Calculated properties

Q: What does CCSD(T)//ωB97X-D3(BJ) give for gaseous Mo(NH3) (name: amminemolybdenum) (remark: not checked against measurements; a ground state's spin is unsure)?
A: The AEA to a weakly bound anionic complex of fragments is 0.65 eV.

Task: estimate the ωB97M-V//ωB97X-D3(BJ) result for gaseous ScH(tBu) (name: (tert-butyl)hydridoscandium) (remark: not checked against measurements; spin-contaminated).
Answer: adiabatic EA 0.63 eV

Task: estimate the r²SCAN-D4//ωB97X-D3(BJ) result for gaseous NiCl2(NCMe) (name: (acetonitrile)dichloronickel) (remark: not checked against measurements; the ion may have a lower form).
Answer: AEA to a weakly bound anionic complex of fragments 2.19 eV

Q: What does ωB97M-V//ωB97X-D3(BJ) give for gaseous AuBr3 (name: gold tribromide)?
A: The adiabatic EA is 4.52 eV.